Calculated properties

Calculations on FeAsSe [P21/c] with r2SCAN+rVV10 yield a volume of 16 Å³ per atom.